r2SCAN+rVV10 gives K₃Er₄Cu₅Te₁₀ [Pmn2₁] a shear modulus of 23 GPa and a Young's modulus of 57 GPa.
r2SCAN+rVV10 predicts that the (010) face of LuAl₇Si₁₆O₄₀(O₂)₄ [P1] has a surface energy of 0.12 J/m2.